Calculated properties

With ωB97M(2)//PBE0-D3(BJ), we obtain for the gas-phase reaction Al(C2H5)2(CH3) → Al(C2H5)(CH3) + C2H5 (remark: not checked against measurements) a reaction enthalpy at 298 K of 326.5 kJ mol⁻¹. With HSE06 on r2SCAN geometries, we obtain for an O atom (bonded to 1 In, 2 Ga and 1 Zn; 2.74 Å from the defect) at an O vacancy (charge 0; the missing O was bonded to 1 In, 1 Ga and 2 Zn; nearest metals Ga at 1.6 Å, Zn at 1.9 Å, Zn at 2.5 Å, In at 2.5 Å and Ga at 3.5 Å) in amorphous InGaZnO4 (cooled at 3 K/ps) (remark: such values missed their lab check; a learned potential made the glass) a C_Q(¹⁷O) of -3.83 MHz. With DFT-r2SCAN, we obtain for P-site I in zincblende indium phosphide (F-43m) (charge +2) an I off-site displacement Δr of 0.00 Å. Calculations on the reaction Al(iPr-amd)* → Al* + iPr-amd* on Al-terminated θ-CuAl2(001) (iPr-amd: N,N'-diisopropylacetamidinate) with harmonic transition-state theory on rev-vdW-DF2 (remark: this method missed its lab check on barriers; no saddle, as the path falls straight to the products) yield a log₁₀ of the forward rate constant k_f (s⁻¹) at 200 °C of 9.2, a log₁₀ of the forward rate constant k_f (s⁻¹) at 300 °C of 10.0, a log₁₀ of the forward rate constant k_f (s⁻¹) at 400 °C of 10.6 and a log10 of the reverse rate constant in s⁻¹ at 300 °C, per site at unit coverages of 6.2. Calculations on the gas-phase ion-pair formation e⁻ + RuCp(CO)2 → RuCp(CO)⁻ + CO⁺ + e⁻ with ωB97M-V//ωB97X-D3(BJ) (remark: not checked against measurements) yield a thermochemical reaction threshold ΔE(0 K) of 15.24 eV. With scalar-relativistic r2SCAN, we obtain for an isolated neutral Ni–Te atom pair (lowest electronic state found, positive if the Te end is positive) a dipole moment at a separation of 1.3 Å of -0.24 D, a dipole moment at a separation of 1.4 Å of -0.87 D, a dipole moment at a separation of 1.5 Å of -1.29 D, a dipole moment at a separation of 1.6 Å of -1.59 D, a dipole moment at a separation of 1.8 Å of -2.10 D and a dipole moment at a separation of 2 Å of -2.60 D. With r2SCAN + T-matrix and Boltzmann transport, we obtain for P-site S in zincblende aluminum phosphide (charge +1, no free-carrier scattering, 1e20 defects/cm³) (remark: this method missed its lab check on dopants that give free carriers; the defect's scattering is probably a little low) a κ_lat at 300 K with the defect modeled as a pure force-constant perturbation of 98.0 W/(m·K). With DFT-r2SCAN, we obtain for P21/m AuAl(010) roughened by a half-monolayer strip of its own atoms between two straight steps (steps about 12.7 Å apart, 160 Å² surface cell, cell with β = 92°) (remark: not checked against measurements) a share of surface-reflected electrons that conserve k∥ of 0.39 and an interband share of electron reflection of 0.58. With RPBE//r2SCAN+rVV10, we obtain for the reaction H(g) → H(surface) on surface formed by adsorbing H atoms on bare bixbyite In2O3(111) at an areal density of 20.3 nm⁻² (1.78 nm² cell) (remark: not checked against measurements; a rebuilt layer, which a real surface needn't reach; electrons probably enter the slab's conduction band, so it's sensitive to the cell and method) an avg. reaction energy, zero to current coverage of -2.27 eV. With PBEsol at r2SCAN's lattice, we obtain for a vacancy of Hf next to interstitial H in HfO2 (Pca21) (charge -3, C1 symmetry, local vibrational mode: the 2nd highest of 2, a bend or wag of H across its bond to O) a harmonic frequency ω of 824 cm^-1. With BEEF-vdW on rev-vdW-DF2 geometries, we obtain for an ordered monolayer of the phosphonic acid C6H7O3P (R-PO(OH)2 → RPO3H* + ½ H2, R = phenyl) on bare Ru(0001) (3.97 molecules per nm², 2 per cell) (remark: this kind of calculation missed its lab check; such changes were mostly too negative) a work function difference (coated minus uncoated) of -2.46 eV. With r2SCAN+rVV10//rev-vdW-DF2, we obtain for splitting of Ti(HBr)NBr* into TiNBr* + HBr* on the mixed nitrogen/titanium-terminated TiN(100) surface (remark: the same calculation in rev-vdW-DF2 missed its lab check; freeing the products takes more than this barrier; the barrier may be far too high, as the path may not begin at the reactant's lowest pose; only an estimate, as no saddle converged; a reactant or product has no intact minimum) an activation energy from the adsorbed reactant of 0.08 eV.